Calculated properties

monoclinic Sn₃O₄F₄ (space group P2/c, no. 13) by r2SCAN+rVV10 => energy above the convex hull of competing phases 42 meV atom⁻¹
Mn(TeO4)(TeO3) (space group P-3) by r2SCAN+U+rVV10 => largest atomic magnetic moment 2.58 Bohr magnetons, net magnetization 0.00 T, energy of the lowest non-ferromagnetic order relative to the ferromagnetic state -5 meV per magnetic atom
orthorhombic Y₃Cu₂Al₉(112) slab (space group Immm, no. 71) by r²SCAN => surface energy σ 1.42 J/m2
tetragonal CdInAlGeP₄ (space group I4̄, no. 82) by HSE06 => volume per atom 22.7 A^3/atom
Mn5Pt5Sb4 (space group I-4), (110) surface by r²SCAN => work function 4.65 eV
trigonal KSrCaNF₂(011̄2) slab (space group P3m1, no. 156) by r²SCAN => surface energy σ 0.46 J/m2
orthorhombic Rh₅Ge₃(101) slab (space group Pbam, no. 55) by r²SCAN => work function 4.51 eV
tetragonal LiGaTi₂N₄ (space group I4̄, no. 82) by HSE06 => formation energy -1.11 eV per atom
trigonal Mg₃RuI₈ (space group P3̄m1, no. 164) by HSE06+D3 => volume per atom 30.6 A^3/atom
Cd(OH)F (space group P63mc) by r2SCAN+rVV10, averaged at 300 K => direction-averaged hole mass 2.64 m_e
orthorhombic MgZnSiO₄ (space group I2₁2₁2₁, no. 24) by r²SCAN => volume per atom 11.3 A^3/atom
rhombohedral RbY₂Th₆Al₁₄Te₂ (space group R3̄m, no. 166) by r²SCAN => volume per atom 25.5 A^3/atom
tetragonal MgSnBi₂ (space group I4̄2d, no. 122) by r2SCAN+rVV10 => volume per atom 37.1 A^3/atom
cubic MgTiN₂ (space group Fd3̄m, no. 227) by r²SCAN => formation energy -1.56 eV per atom
hexagonal HgWS₂ (space group P6̄m2, no. 187) by r²SCAN => crystal density 8.75 g/cc, energy above the convex hull of competing phases 26 meV atom⁻¹, E_coh per atom 4.24 eV per atom
K2S2 (space group P-62m) by HSE06 => theoretical band-gap energy 2.57 eV
monoclinic K₂H₆C₃(HCO₃)₂ (space group C2/c, no. 15) by r2SCAN+rVV10 => volume per atom 10.4 A^3/atom
tetragonal Zn₄SnP₂S₃(001) slab (space group I4̄m2, no. 119) by r²SCAN => surface energy σ 0.74 J/m2
tetragonal Ti₂In₅ (space group P4/mbm, no. 127) by r²SCAN => shear modulus 50 GPa, E-modulus 124 GPa
K6YZr4Se10 (space group R-3m) by r2SCAN+rVV10 => interlayer sliding barrier 0.20 meV/Å^2, interlayer slip barrier (harder-to-shear interface if there are two) 0.20 meV/Å^2
monoclinic Fe₄Ir₃Al(001) slab (space group P2₁/m, no. 11) by RPBE (remark: on (001), C next to Fe and Ir, O to Al, Fe and Ir) => final-state energy E_FS for CO dissociation (adjacent fragments, RPBE) -0.23 eV
NaIr5Zn2Al2As (space group P4/nmm) by r²SCAN => bulk modulus B_0 113 GPa
hexagonal InTaSe₂ (space group P6̄m2, no. 187) by r²SCAN => volume per atom 23.9 A^3/atom
tetragonal MgZr₃C₂N₂ (space group P4̄m2, no. 115) by r²SCAN => magnetic moment 0.00 μ_B/atom